Mg$_5$STe$_4$ [I$\bar{4}$m2, tetragonal]; r2SCAN+rVV10; isochoric specific heat capacity (298 K) 0.349 J g⁻¹ K⁻¹
AsLaO$_3$ [P2$_1$/m, monoclinic]; DFT-r2SCAN; isochoric specific heat capacity (298 K) 0.381 J g⁻¹ K⁻¹
lanthanum hydride oxide (LaHO) [P4/nmm, tetragonal]; DFT-r2SCAN; isochoric specific heat capacity (298 K) 0.328 J g⁻¹ K⁻¹
Al$_2$CaMg$_2$N$_4$ [Cm, monoclinic]; DFT-r2SCAN; isochoric specific heat capacity (298 K) 0.789 J g⁻¹ K⁻¹
C4H4ON2S [P-1]; r2SCAN+rVV10; isochoric specific heat capacity (298 K) 0.934 J g⁻¹ K⁻¹
sodium rhodium nitrite (Na$_3$Rh(NO$_2$)$_6$) [R$\bar{3}$m, rhombohedral]; DFT-r2SCAN; isochoric specific heat capacity (298 K) 0.820 J g⁻¹ K⁻¹
Na2Cd3Br8 [C2/m]; r2SCAN+rVV10; isochoric specific heat capacity (298 K) 0.309 J g⁻¹ K⁻¹
AuCdCsS$_2$ [Cmme, orthorhombic]; r2SCAN+rVV10; isochoric specific heat capacity (298 K) 0.233 J g⁻¹ K⁻¹